Calculated properties

formula, case, theory, remark, result
amorphous InGaZnO_x (In/Ga/Zn molar ratio 2/1/1), "O atom (bonded to 3 In; 3.05 Å from the defect) at interstitial H (charge +1; as a hydroxyl; nearest metals Ga at 2.5 Å, In at 2.6 Å, In at 2.6 Å, Zn at 2.8 Å and In at 2.9 Å)", HSE06 on r2SCAN geometries, "such values missed their lab check; a learned potential made the glass; the sign means little, as η is near 1", quadrupole coupling C_Q of ¹⁷O 3.94 MHz
low-density a-InGaZnO4 (ρ = 4.75 g/cm³), "O atom (bonded to 2 In and 1 Ga at 1.82 to 2.22 Å) (the higher in coupling of 2 such), defect-free, quenched sample 2", LAK on r2SCAN geometries, such values missed their lab check; a learned potential made the glass, quadrupole coupling C_Q of ¹⁷O 4.95 MHz
amorphous InGaZnO_x (In/Ga/Zn molar ratio 3/1/2), "O atom (bonded to 3 In and 1 Zn at 1.98 to 2.28 Å), defect-free, quenched sample 6", r2SCAN, such values missed their lab check; a learned potential made the glass, quadrupole coupling C_Q of ¹⁷O 2.34 MHz; field-gradient asymmetry η 0.27
a-In-Ga-O (cation ratio In:Ga = 2:1), "O atom (bonded to 3 In at 2.05 to 2.14 Å), defect-free, quenched sample 2", LAK on r2SCAN geometries, such values missed their lab check; a learned potential made the glass, quadrupole coupling C_Q of ¹⁷O 2.16 MHz
amorphous Ga-Zn oxide (Ga:Zn = 2:1), "O atom (bonded to 1 Ga and 3 Zn at 1.96 to 2.02 Å), defect-free, quenched sample 2", HSE06 on r2SCAN geometries, such values missed their lab check; a learned potential made the glass, quadrupole coupling C_Q of ¹⁷O 3.41 MHz
a-In-Ga-O (cation ratio In:Ga = 1:5), "O atom (bonded to 3 Ga; 2.59 Å from the defect) at an O vacancy (charge 0; the missing O was bonded to 3 Ga; nearest metals Ga at 1.5 Å, Ga at 1.6 Å, Ga at 2.3 Å, In at 3.1 Å and Ga at 3.4 Å)", r2SCAN, such values missed their lab check; a learned potential made the glass, quadrupole coupling C_Q of ¹⁷O 6.58 MHz; field-gradient asymmetry η 0.51
amorphous InGaZnO_x (In/Ga/Zn molar ratio 1/3/6), "O atom (bonded to 1 In, 1 Ga and 1 Zn; 2.64 Å from the defect) at an O vacancy holding two H (charge 0; as two H on metals; the missing O was bonded to 1 In, 1 Ga and 1 Zn; nearest metals Ga at 2.2 Å, Zn at 2.2 Å, In at 2.3 Å, Zn at 3.3 Å and Zn at 3.5 Å)", LAK on r2SCAN geometries, such values missed their lab check; a learned potential made the glass, quadrupole coupling C_Q of ¹⁷O 4.33 MHz
amorphous-phase In2O3, "O atom (bonded to 4 In; 2.68 Å from the defect) at interstitial H (charge -1; as H on metal; nearest metals In at 1.8 Å, In at 1.9 Å, In at 3.2 Å, In at 3.3 Å and In at 3.4 Å)", LAK on r2SCAN geometries, "such values missed their lab check; a learned potential made the glass; usually not the lowest form at this charge; includes a lasting rearrangement of the glass; the sign means little, as η is near 1", quadrupole coupling C_Q of ¹⁷O -1.67 MHz
amorphous-phase Ga2O3, "O atom (bonded to 3 Ga; 3.15 Å from the defect) at an O vacancy (charge 0; the missing O was bonded to 3 Ga; nearest metals Ga at 1.1 Å, Ga at 1.7 Å, Ga at 2.6 Å, Ga at 3.1 Å and Ga at 3.5 Å)", LAK on r2SCAN geometries, such values missed their lab check; a learned potential made the glass, quadrupole coupling C_Q of ¹⁷O 5.85 MHz
amorphous InGaZnO_x (In/Ga/Zn molar ratio 1/4/1), "O atom (bonded to 2 In and 2 Ga; 3.52 Å from the defect) at interstitial H (charge +1; as a hydroxyl; nearest metals Ga at 2.4 Å, Ga at 2.5 Å, Ga at 2.6 Å, Ga at 2.6 Å and In at 2.7 Å)", HSE06 on r2SCAN geometries, such values missed their lab check; a learned potential made the glass, quadrupole coupling C_Q of ¹⁷O 2.27 MHz
a-In-Zn-O (cation ratio In:Zn = 1:2), "O atom (bonded to 1 In and 3 Zn; 3.77 Å from the defect) at an O vacancy (charge 0; the missing O was bonded to 1 In and 3 Zn; nearest metals In at 1.9 Å, Zn at 2.0 Å, Zn at 2.5 Å, Zn at 2.6 Å and Zn at 3.3 Å)", LAK on r2SCAN geometries, such values missed their lab check; a learned potential made the glass; the structure isn't a minimum in HSE06; includes a lasting rearrangement of the glass, quadrupole coupling C_Q of ¹⁷O 2.19 MHz
amorphous InGaZnO_x (In/Ga/Zn molar ratio 2/2/1), "O atom (neighbours In at 2.08 Å (which has 5 O), In at 2.08 Å (6 O), In at 2.11 Å (5 O); 2.6 Å from the defect) at interstitial H (charge -1; as H on metal; nearest metals In at 1.9 Å, In at 2.0 Å, Ga at 2.6 Å, Ga at 3.1 Å and In at 3.1 Å)", HSE06 on r2SCAN geometries, such values missed their lab check; a learned potential made the glass; usually not the lowest form at this charge, quadrupole coupling C_Q of ¹⁷O 4.67 MHz; field-gradient asymmetry η 0.59
amorphous InGaZnO_x (In/Ga/Zn molar ratio 1/1/2), "O atom (bonded to 2 Ga and 1 Zn at 1.84 to 2.02 Å), defect-free, quenched sample 4", r2SCAN with semicore states, "such values missed their lab check; a learned potential made the glass; the sign means little, as η is near 1", quadrupole coupling C_Q of ¹⁷O 4.52 MHz
amorphous In-Ga-Zn oxide (In:Ga:Zn = 1:2:1), "O atom (bonded to 1 In, 1 Ga and 2 Zn at 1.82 to 2.30 Å), defect-free, quenched sample 2", LAK on r2SCAN geometries, such values missed their lab check; a learned potential made the glass, quadrupole coupling C_Q of ¹⁷O -3.21 MHz
a-In-Zn-O (cation ratio In:Zn = 2:1), "O atom (bonded to 3 In; 3.94 Å from the defect) at an O vacancy holding one H (charge -1; as H on metal; the missing O was bonded to 3 In; nearest metals In at 2.0 Å, In at 2.0 Å, In at 2.2 Å, In at 3.3 Å and In at 3.8 Å)", HSE06 on r2SCAN geometries, "such values missed their lab check; a learned potential made the glass; the structure isn't a minimum in HSE06; it may ionize in a larger cell; metals trap two of the electrons, and in HSE06 such forms are almost never as stable as charge +1; includes a lasting rearrangement of the glass", quadrupole coupling C_Q of ¹⁷O 4.87 MHz
amorphous In-Ga-Zn oxide (In:Ga:Zn = 2:1:2), "O atom (bonded to 2 In, 1 Ga and 1 Zn; 2.99 Å from the defect) at an O vacancy holding one H (charge +1; as H on metal; the missing O was bonded to 3 In and 1 Ga; nearest metals Ga at 1.8 Å, In at 2.4 Å, In at 2.5 Å, In at 2.5 Å and Ga at 3.6 Å)", HSE06 on r2SCAN geometries, such values missed their lab check; a learned potential made the glass, quadrupole coupling C_Q of ¹⁷O -3.50 MHz